{"formula": "BaYSi4", "sg": "P6/mmm", "xc": "HSE06", "electronic density of states near the Fermi level (within about 0.4 eV) [states/eV per atom]": 0.363}
{"formula": "C18H4Cl4Sb4S4", "sg": "P-1", "xc": "rVV10", "E_form [eV/atom]": 0.16}
{"formula": "Rb2Sb2OSe3", "sg": "P1", "xc": "GGA-PBEsol", "Voigt–Reuss–Hill shear modulus [GPa]": 5.64, "Hill-averaged Young's modulus [GPa]": 14.60, "VRH Poisson's ratio": 0.295, "speed of sound (longitudinal, polycrystalline) [km/s]": 2.142, "isotropic aggregate V_S [km/s]": 1.155}
{"formula": "Au2Sn3Pb", "sg": "P-4m2", "xc": "HSE06", "remark": "doubtful: the k-mesh, or the interpolation on it, may be too coarse", "electronic density of states near the Fermi level (within about 0.4 eV) [states/eV per atom]": 0.509}
{"formula": "ordered Ta0.5Nb0.5W0.5Mo0.5", "sg": "F-43m", "xc": "HISS", "electronic density of states near the Fermi level (within about 0.2 eV) [states/eV per atom]": 0.651, "average Fermi velocity [10⁵ m/s]": 7.298}
{"formula": "C24H16S2", "sg": "P21/c", "case": "under 1.5 GPa", "xc": "LDA", "average electron effective mass [m0]": 2.09}
{"formula": "ordered W0.25Mo0.75", "sg": "P2/m", "case": "+1.5% axial strain in the [001] direction", "xc": "GGA-PBEsol", "V/N [A^3/atom]": 15.5}
{"formula": "Ti5In", "sg": "Cmmm", "case": "uniaxial ε_[010] = +1.5%, ε_⊥ = 0", "xc": "GGA-PBEsol", "electronic density of states near the Fermi level (within about 0.2 eV) [states/eV per atom]": 1.356, "elastic strain energy [meV atom⁻¹]": 1.051, "uniaxial stress (+ tensile, − compressive) [GPa]": 2.021}
{"formula": "Sc2FeVO6", "sg": "R3", "xc": "MACE-MPA-0 (machine-learned potential)", "c44 [GPa]": 66.18, "VRH Poisson's ratio": 0.327, "speed of sound (longitudinal, polycrystalline) [km/s]": 7.655, "isotropic aggregate V_S [km/s]": 3.882, "θ_D from the mean sound velocity [K]": 576.5}
{"formula": "SbSeCl", "sg": "Pm", "xc": "rVV10", "energy relative to the P21/m ordering [meV atom⁻¹]": 132.3}
{"formula": "In2Si2O7", "sg": "P21/c", "case": "using the Y2Si2O7 cell parameters", "xc": "HSE06", "calculated smallest direct gap [eV]": 3.926}
{"formula": "Li4Sr4Bi3Sb", "sg": "I4mm", "xc": "DD-r2SCANH", "calculated smallest direct gap [eV]": 1.461}
{"formula": "S8O", "sg": "Pca21", "case": "under 8 GPa", "xc": "GW (G0W0@r2SCAN)", "calculated smallest direct gap [eV]": 2.913}
{"formula": "MgCd3Zn2Se6", "sg": "Cm", "xc": "PET-OMat-S (machine-learned potential)", "E_form [eV/atom]": -0.74}
{"formula": "K2SrZn2Se3S", "sg": "P1", "case": "P1 site ordering, fraction of unlike pairs = 41%", "xc": "r2SCANh", "calculated band gap [eV]": 2.75}
{"formula": "Rh2Pd7", "sg": "Fmmm", "xc": "r²SCAN", "remark": "doubtful; without LO-TO splitting", "ω_max(Γ) [cm⁻¹]": 201}
{"formula": "Pt3SSe5", "sg": "P31m", "xc": "r2SCAN+D3(BJ)", "remark": "doubtful", "VRH Poisson's ratio": 0.225}
{"formula": "Rb2SrF2I2", "sg": "I4/mmm", "case": "using the Rb2CaF2I2 cell parameters", "xc": "GGA-PBEsol", "θ_D from the mean sound velocity [K]": 204.8}
{"formula": "Ti3VRu2Si4", "sg": "Amm2", "case": "+1.5% axial strain in the [010] direction", "xc": "GGA-PBEsol", "magnetic moment [μB/atom]": 0.00}
{"formula": "La2CrCu3P4", "sg": "P-4m2", "xc": "MS1", "electronic density of states near the Fermi level (within about 0.2 eV) [states/eV per atom]": 0.239, "degree of spin polarisation around E_F [%]": 1.69, "maximum spin magnetic moment on a single atom [μ_B]": 3.727}
{"formula": "TiVB2", "sg": "Pmc21", "xc": "BEEF-vdW", "calculated band gap [eV]": 0.00}
{"formula": "FePt5", "sg": "C2/m", "xc": "PET-OMat-S (machine-learned potential)", "Voigt–Reuss–Hill shear modulus [GPa]": 69.53, "Hill-averaged Young's modulus [GPa]": 183.1, "VRH Poisson's ratio": 0.316, "speed of sound (longitudinal, polycrystalline) [km/s]": 3.707, "isotropic aggregate V_S [km/s]": 1.921, "θ_D from the mean sound velocity [K]": 258.7}
{"formula": "Pd5RhCo10", "sg": "C222", "xc": "r²SCAN", "electronic density of states near the Fermi level (within about 0.4 eV) [states/eV per atom]": 0.767, "degree of spin polarisation around E_F [%]": -74.28, "maximum spin magnetic moment on a single atom [μ_B]": 2.158}
{"formula": "ordered Mg0.5Cd0.5GeAs2", "sg": "P1", "xc": "LDA", "remark": "doubtful: the gap is so narrow that the bands may be crossed or inverted", "calculated smallest direct gap [eV]": 0.085}